crystal  system  functional  remark  result
zinc-blende indium(III) phosphide  oxygen–phosphorus complex (O_{P}–P_{In}), charge +1, C3v symmetry, local vibrational mode: the 7th highest of 7 found about its light atoms, 2-fold degenerate, in a phonon gap  r2SCAN  further local modes may be missing  mode kinetic energy fraction on the defect P 0.25; max. E_kin(atom)/E_kin(mode) among the 3 P atoms at 2.27 Å from the defect P 0.09; fraction of the mode's kinetic energy on one P atom 2.27 Å from the defect P (2nd largest among 3 such atoms) 0.09; 3rd largest fractional contribution to the kinetic energy of the mode among the 3 phosphorus atoms 2.27 Å from the defect's phosphorus atom 0.08; fraction of the mode's kinetic energy on a nearby In atom (largest contribution among 3 such atoms) 0.04; mode kinetic energy fraction on the 2nd-largest contributor of 3 nearby In atoms 0.04
wurtzite gallium(III) nitride  boron–beryllium complex (B_{Ga}–Be_{Ga}), charge 0, Cs symmetry, local vibrational mode: the 3rd highest of 11  r2SCAN  may lie within the host's longitudinal optical band  mode kinetic energy fraction on the defect Be 0.46; fractional contribution to the kinetic energy of the mode from one nitrogen atom located 1.71 Å from the defect beryllium 0.12; fractional contribution to the kinetic energy of the mode from one nitrogen atom located 1.70 Å from the defect beryllium 0.10; fractional contribution to the kinetic energy of the mode from one nitrogen atom located 1.69 Å from the defect beryllium 0.06; mode kinetic energy fraction on the defect B 0.05; vibration angle of the defect's Be atom with respect to the c-axis 90 deg